{"compound": "NiIn3", "space_group": "P42/mnm", "system": "(100) surface, 6.8 Å film", "method": "r2SCAN", "D(E) averaged from about 0.2 eV below to about 0.2 eV above EF [states/eV per atom]": 0.708}
{"compound": "LaYBi", "space_group": "P4/nmm, No. 129", "system": "(100)-oriented surface, 11.5 Å film", "method": "PBEsol", "D(E) averaged from about 0.2 eV below to about 0.2 eV above EF [states/eV per atom]": 1.380}
{"compound": "CaMgAu4In2", "space_group": "R-3m, No. 166", "system": "(11-20)-oriented surface, 4.8 Å film", "method": "HSE06", "remark": "doubtful", "D(E) averaged from about 0.2 eV below to about 0.2 eV above EF [states/eV per atom]": 0.278}
{"compound": "D019 Ni3In", "system": "(0001)-oriented surface, 8.3 Å film", "method": "HSE06", "D(E) averaged from about 0.2 eV below to about 0.2 eV above EF [states/eV per atom]": 0.289, "spin polarization near the Fermi level [%]": -10.92, "largest atomic spin magnetic moment [μ_B]": 0.967}